compound; symmetry; system; method; result
Mg6SeS5; P-62m; -; DD-PBE0; theoretical band gap Eg 4.57 eV
open-framework Si (Si24); Cmcm; +1.6% uniaxial strain along [010], other dimensions held; hybrid DFT (HSE06); wavenumber of the lowest-lying optical phonon at the Brillouin zone centre (negative if imaginary) 63.30 cm⁻¹